When PtNi$_3$Si$_4$ [Pm, No. 6] (under uniaxial strain of +3% in the [010] direction) is calculated with DFT (PBEsol), the calculated band gap is 0.0 eV. When ScInN2 [Cmmm] is calculated with DFT (PBE), the energy relative to the Amm2 order is 6.956 meV/atom. We ran PBE0@PBE on Hg$_2$ZnTe$_3$ [C2, No. 5] and found that its calculated smallest direct gap is 1.728 eV. We ran HSE06 hybrid DFT on SrSc$_2$TiO$_6$ [Imm2, No. 44] and found that its calculated band gap is 4.5 eV. When sodium hexafluoroantimonate(V) (NaSbF$_6$) [Fm$\bar{3}$m, No. 225] is calculated with DFT (PBE), the calculated smallest direct gap is 4.985 eV. We ran DFT (PBE) on Cs$_2$MnS$_2$ [Ibam, No. 72] (under uniaxial strain of -2% in the [001] direction) and found that its longest distance from S to its first shell of neighbours is 2.445 Å and its mean transverse strain is 0.635 %. When AgPt$_2$YO$_4$ [I4/mmm, No. 139] is calculated with MACE-MPA-0 (machine-learned potential) (remark: without LO-TO splitting), the highest zone-center phonon frequency is 632 cm-1. When WMo$_3$Te$_8$ [Imm2, No. 44] (under biaxial strain of -1% in the (010) plane) is calculated with rev-vdW-DF2, the hole mass (harmonic mean over directions) is 0.669 m_e, the energy relative to the unstrained cell is 2.553 meV/atom and the mean in-plane stress, positive in tension is -1.571 GPa.